First-principles data

| formula | system | method | remark | result |
|---|---|---|---|---|
| a free-standing (111) film of 5 cation layers cut from cubic P-43m HfO2 | in-plane lattice relaxed, with areas as cut, bare, held to its symmetry | LDA on r2SCAN+rVV10 geometries | not checked against measurements; keeps its phase only while its symmetry is held | surface energy (mean of both faces) 1.18 J/m2; energy relative to the bulk monoclinic (P21/c) phase 455.9 meV per cation; magnitude of the difference between its faces' vacuum levels 0.54 eV |
| polar o-phase (Pca21) ZrO2 (011) film with 4 layers of metal ions and vacuum on both sides | Ps along c, 1 × (OH⁻ on the + face, H⁺ on the − face) adsorbed per cell of area 38 Å² | r2SCAN on r2SCAN+rVV10 geometries | not checked against measurements | surface energy (mean of both faces, relative to the crystal and free H2O at 0 K) 1.03 J/m2; energy relative to the bulk monoclinic (P21/c) phase and free H2O at 0 K 658.3 meV per cation; energy of the crystal that it was cut from relative to the bulk monoclinic (P21/c) phase 50.0 meV per cation |
| a free-standing (001) film of 2 cation layers cut from monoclinic (P21/c) Hf0.5Zr0.5O2 | Hf and Zr in alternate planes, bare | r2SCAN+rVV10 | not checked against measurements; it may have no barrier to the lower form; only metastable | surface energy (mean of both faces) 2.12 J/m2; energy relative to the bulk monoclinic (P21/c) phase 1761.4 meV per cation; energy above the lowest structure found for this film 377 meV per cation; magnitude of the difference between its faces' vacuum levels 0.10 eV |
| a free-standing (100) film of 6 cation layers cut from brookite (Pbca) TiO2 | indexed on a 9.2 × 5.4 × 5.1 Å cell, with 1 × (3 O replaced by 2 N) on each face per 28 Å² cell | r2SCAN+rVV10 | not checked against measurements | surface energy (mean of both faces, relative to the crystal and free NH3 and H2O at 0 K) 4.05 J/m2; energy change from the bare film (per 3 O replaced by 2 N, taking up NH3 and giving off H2O, negative if favorable) 4.657 eV; magnitude of the difference between its faces' vacuum levels 0.00 eV; change in ionisation energy from the bare film (from the bulk band edge, mean of both faces) -1.31 eV |